Calculated properties

According to r2SCAN, Zn2YNbO6 (Cc, No. 9) has an average first-shell bond length around the Zn site of 2.079 Å. According to PBE, BaZnOSe (Pm, No. 6) (remark: doubtful: the result may have an error that comes from the set-up or the analysis) has an average first-shell bond length around the Zn site of 2.169 Å. According to PBEsol, ZnCrSi (C2, No. 5) has an average first-shell bond length around the Zn site of 2.638 Å.